Simulation summary

| Compound | Space group | Method | Remark | Formation energy [eV/atom] |
|---|---|---|---|---|
| TiNbCuAl₅ | P4/mmm | r2SCAN+rVV10 | - | -0.29 |
| In5PSb4 | I-4 | r²SCAN | - | -0.26 |
| Sr₂Cu | I4/mcm | PET-MAD-S 1.6 (machine-learned potential) | - | 0.08 |
| WPt2Se4Te2 | C2/m | rVV10 | - | -0.13 |
| RePt8 | I4/mmm | PET-OMat-S (machine-learned potential) | - | -0.07 |
| RbRhSe₂ | R3m | rev-vdW-DF2 | - | -0.71 |
| Ca4B2O6BrCl | P3m1 | HSE06 | doubtful: it includes the strain energy of another functional's geometry | -2.84 |
| SnGe4SSe4 | R3m | LDA | doubtful: it relaxed to a cell whose proportions differ from the given one's by over 8% | -0.31 |